Simulation summary

We ran PBEsol + harmonic transition-state theory on rescaled r2SCAN geometries and vibrations on an excess oxygen atom in a-Ti₃₅Si₂₂N₄₃ (averaged over cells, tunneling neglected) (remark: not checked against measurements; mostly host atoms move at a saddle, so the prefactor is poor; a most stable site has a host atom moved to another place, and a lower one may have been missed; a site's energy may be too low, if the glass itself settled; a cell of the glass isn't fully settled; the settled glass's own saddles weren't calculated, which makes the barrier unsure; for H in metallic glasses such barriers are mostly above the measured ones; a learned potential made the glass; may be off by several orders of magnitude) and found that its log₁₀[D(25 °C)/(m²/s)] is -45.1, its log₁₀[D(100 °C)/(m²/s)] is -37.3 and its log₁₀[D(400 °C)/(m²/s)] is -23.6.

We ran PBEsol + harmonic transition-state theory on rescaled r2SCAN geometries and vibrations on He diffusing interstitially in cubic Ni-Al compound NiAl [#221] (remark: not checked against measurements; rough, as the barrier is comparable to kT; most of the impurity would be trapped at vacancies, so a measured diffusivity would be lower) and found that its log10 diffusivity (m²/s, T = 100 °C) is -7.3, its log10 diffusivity (m²/s, T = 400 °C) is -7.1, its log10 diffusivity (m²/s, T = 800 °C) is -7.0, its diffusion activation energy Q (from the slope of the Arrhenius plot at 400 °C) is 0.04 eV and its common logarithm of the diffusion frequency factor D₀ in m²/s at 400 °C is -6.8.

We ran RPBE + harmonic transition-state theory on rescaled r2SCAN geometries and vibrations on an excess fluorine atom in a-Ta₅₀Si₂₀N₃₀ (averaged over cells, tunneling neglected) (remark: not checked against measurements; a most stable site has a host atom moved to another place, and a lower one may have been missed; the glass itself settled at a site, which makes this unsure; for H in metallic glasses such barriers are mostly above the measured ones; a learned potential made the glass; may be off by several orders of magnitude) and found that its log₁₀[D(25 °C)/(m²/s)] is -46.3, its log₁₀[D(100 °C)/(m²/s)] is -38.4 and its log₁₀[D(400 °C)/(m²/s)] is -24.3.

When Cl diffusing interstitially in orthorhombic molybdenum carbide (Mo₂C) [#60] (direction of minimum diffusion coefficient: [010]) is calculated with r2SCAN+rVV10 + harmonic transition-state theory on rescaled r2SCAN geometries and vibrations (remark: not checked against measurements; the lowest interstitial has a host atom off its site, which may take a high barrier to reach; in the undisturbed crystal it would dissolve less, bind to vacancies more strongly and perhaps move faster; the small cell strains the saddle, raising its energy; one saddle of the network is mostly a move of host atoms, with an assumed prefactor; most of the impurity would be trapped at vacancies, so a measured diffusivity would be lower; reaching this path from the most stable site may cost more), the log10 diffusivity (m²/s, T = 100 °C) is -39.3, the log10 diffusivity (m²/s, T = 400 °C) is -24.7, the log10 diffusivity (m²/s, T = 800 °C) is -18.0, the diffusion activation energy Q (from the slope of the Arrhenius plot at 400 °C) is 2.42 eV and the common logarithm of the diffusion frequency factor D₀ in m²/s at 400 °C is -6.6.

We ran r2SCAN + harmonic transition-state theory on an excess fluorine atom in a-Ru₈₀P₂₀ (averaged over cells, tunneling neglected) (remark: not checked against measurements; a most stable site has a host atom moved to another place, and a lower one may have been missed; leaves out a cell with no converged saddle; for H in metallic glasses such barriers are mostly above the measured ones; a learned potential made the glass; may be off by several orders of magnitude) and found that its log₁₀[D(25 °C)/(m²/s)] is -41.5, its log₁₀[D(100 °C)/(m²/s)] is -34.6 and its log₁₀[D(400 °C)/(m²/s)] is -22.3.

When S diffusing interstitially in hexagonal Co [#194] (FM, minimum diffusivity direction, along [001]) is calculated with r2SCAN + harmonic transition-state theory on rescaled RPBE geometries and vibrations (remark: not checked against measurements; this functional tends to overestimate metals' moments; most of the impurity would be trapped at vacancies, so a measured diffusivity would be lower), the log10 diffusivity (m²/s, T = 100 °C) is -19.5, the log10 diffusivity (m²/s, T = 400 °C) is -14.1, the log10 diffusivity (m²/s, T = 800 °C) is -11.6, the diffusion activation energy Q (from the slope of the Arrhenius plot at 400 °C) is 0.90 eV and the common logarithm of the diffusion frequency factor D₀ in m²/s at 400 °C is -7.3.

When Cl diffusing interstitially in cubic Ag [#225] is calculated with RPBE + harmonic transition-state theory on rescaled r2SCAN geometries and vibrations (remark: not checked against measurements; most of the impurity would be trapped at vacancies, so a measured diffusivity would be lower), the log10 diffusivity (m²/s, T = 100 °C) is -9.0, the log10 diffusivity (m²/s, T = 400 °C) is -7.8, the log10 diffusivity (m²/s, T = 800 °C) is -7.3, the diffusion activation energy Q (from the slope of the Arrhenius plot at 400 °C) is 0.19 eV and the common logarithm of the diffusion frequency factor D₀ in m²/s at 400 °C is -6.4.

When an excess boron atom in a-Ta₃₆Si₁₄N₅₀ (averaged over cells, tunneling neglected) is calculated with PBEsol + harmonic transition-state theory on rescaled r2SCAN geometries and vibrations (remark: not checked against measurements; the glass itself settled at a site, which makes this unsure; the glass itself settled at a saddle, which makes this unsure; a most stable site has a host atom moved to another place, and a lower one may have been missed; for H in metallic glasses such barriers are mostly above the measured ones; a learned potential made the glass; may be off by several orders of magnitude), the log₁₀[D(25 °C)/(m²/s)] is -48.7, the log₁₀[D(100 °C)/(m²/s)] is -40.3 and the log₁₀[D(400 °C)/(m²/s)] is -25.3.

We ran r2SCAN + harmonic transition-state theory on S migration by the interstitial mechanism in Ni2Al3 [P-3m1] (at rest S takes a site of Ni and pushes that atom out, in the fastest direction, within the (001) plane) (remark: not checked against measurements; the lowest interstitial has a host atom off its site, which may take a high barrier to reach; in the undisturbed crystal it would dissolve less, bind to vacancies more strongly and perhaps move faster; one saddle of the network is mostly a move of host atoms, with an assumed prefactor; reaching this path from the most stable site may cost more) and found that its log10 diffusivity (m²/s, T = 100 °C) is -17.3, its log10 diffusivity (m²/s, T = 400 °C) is -12.6, its log10 diffusivity (m²/s, T = 800 °C) is -10.5, its diffusion activation energy Q (from the slope of the Arrhenius plot at 400 °C) is 0.77 eV and its common logarithm of the diffusion frequency factor D₀ in m²/s at 400 °C is -6.8.

When P migration by the interstitial mechanism in Ni3Si [Pm-3m] (on the way P takes a site of Ni and pushes that atom out) is calculated with PBEsol + harmonic transition-state theory on rescaled r2SCAN geometries and vibrations (remark: not checked against measurements; the small cell strains the interstitial, raising its energy; the small cell strains the saddle, raising its energy; one saddle of the network is mostly a move of host atoms, with an assumed prefactor; one hop wasn't confirmed by a DFT saddle, so a barrier may be higher; most of the impurity would be trapped at vacancies, so a measured diffusivity would be lower), the log10 diffusivity (m²/s, T = 100 °C) is -13.9, the log10 diffusivity (m²/s, T = 400 °C) is -11.0, the log10 diffusivity (m²/s, T = 800 °C) is -9.6, the diffusion activation energy Q (from the slope of the Arrhenius plot at 400 °C) is 0.49 eV and the common logarithm of the diffusion frequency factor D₀ in m²/s at 400 °C is -7.3.

We ran r2SCAN + harmonic transition-state theory on Ar diffusing interstitially in tetragonal iridium oxide (IrO₂) [#136] (least favorable direction for diffusion, contained in the (001) plane) (remark: not checked against measurements; the small cell strains the saddle, raising its energy; most of the impurity would be trapped at vacancies, so a measured diffusivity would be lower) and found that its log10 diffusivity (m²/s, T = 100 °C) is -42.2, its log10 diffusivity (m²/s, T = 400 °C) is -26.2, its log10 diffusivity (m²/s, T = 800 °C) is -18.7, its diffusion activation energy Q (from the slope of the Arrhenius plot at 400 °C) is 2.67 eV and its common logarithm of the diffusion frequency factor D₀ in m²/s at 400 °C is -6.2.

We ran PBEsol + harmonic transition-state theory on rescaled r2SCAN geometries and vibrations on O diffusing interstitially in hexagonal niobium boride (NbB₂) [#191] (fast-diffusion direction, parallel to the (001) plane) (remark: not checked against measurements; the real crystal is probably full of vacancies, unlike this ideal one; most of the impurity would be trapped at vacancies, so a measured diffusivity would be lower) and found that its log10 diffusivity (m²/s, T = 100 °C) is -18.4, its log10 diffusivity (m²/s, T = 400 °C) is -13.3, its log10 diffusivity (m²/s, T = 800 °C) is -10.9, its diffusion activation energy Q (from the slope of the Arrhenius plot at 400 °C) is 0.86 eV and its common logarithm of the diffusion frequency factor D₀ in m²/s at 400 °C is -6.9.

We ran r2SCAN+rVV10 + harmonic transition-state theory on rescaled r2SCAN geometries and vibrations on Br diffusing interstitially in hexagonal tantalum nitride (TaN) [#189] (parallel to [001], the direction of highest diffusivity, at equilibrium Br replaces one N and pushes it off its site) (remark: not checked against measurements; the small cell strains the interstitial, raising its energy; the small cell strains the saddle, raising its energy; one saddle of the network is mostly a move of host atoms, with an assumed prefactor; a lower path may have been missed; most of the impurity would be trapped at vacancies, so a measured diffusivity would be lower) and found that its log10 diffusivity (m²/s, T = 100 °C) is -56.9, its log10 diffusivity (m²/s, T = 400 °C) is -34.3, its log10 diffusivity (m²/s, T = 800 °C) is -23.9, its diffusion activation energy Q (from the slope of the Arrhenius plot at 400 °C) is 3.75 eV and its common logarithm of the diffusion frequency factor D₀ in m²/s at 400 °C is -6.2.

When an excess hydrogen atom in a-Ru₇₀Ta₃₀ (averaged over cells, tunneling neglected) is calculated with r2SCAN + harmonic transition-state theory (remark: this method missed its lab check on diffusion barriers; for H in metallic glasses such barriers are mostly above the measured ones; a learned potential made the glass; may be off by several orders of magnitude), the log₁₀[D(25 °C)/(m²/s)] is -16.8, the log₁₀[D(100 °C)/(m²/s)] is -14.7 and the log₁₀[D(400 °C)/(m²/s)] is -11.1.

We ran r2SCAN + harmonic transition-state theory on Ar migration by the interstitial mechanism in Ta2N [P-31m] (in the fastest direction, within the (001) plane) (remark: not checked against measurements; the lowest interstitial has a host atom off its site, which may take a high barrier to reach; in the undisturbed crystal it would dissolve less, bind to vacancies more strongly and perhaps move faster; the small cell strains the saddle, raising its energy; most of the impurity would be trapped at vacancies, so a measured diffusivity would be lower) and found that its log10 diffusivity (m²/s, T = 100 °C) is -20.6, its log10 diffusivity (m²/s, T = 400 °C) is -14.6, its log10 diffusivity (m²/s, T = 800 °C) is -11.8, its diffusion activation energy Q (from the slope of the Arrhenius plot at 400 °C) is 0.99 eV and its common logarithm of the diffusion frequency factor D₀ in m²/s at 400 °C is -7.2.

We ran r2SCAN + harmonic transition-state theory on S diffusing interstitially in hexagonal tungsten carbide (WC) [#187] (in its stable configuration S displaces C and occupies its site, in the direction of fastest diffusion, which lies in the (001) plane) (remark: not checked against measurements; the small cell strains the saddle, raising its energy; a lower path may have been missed; most of the impurity would be trapped at vacancies, so a measured diffusivity would be lower) and found that its log10 diffusivity (m²/s, T = 100 °C) is -64.2, its log10 diffusivity (m²/s, T = 400 °C) is -38.7, its log10 diffusivity (m²/s, T = 800 °C) is -26.9, its diffusion activation energy Q (from the slope of the Arrhenius plot at 400 °C) is 4.24 eV and its common logarithm of the diffusion frequency factor D₀ in m²/s at 400 °C is -6.9.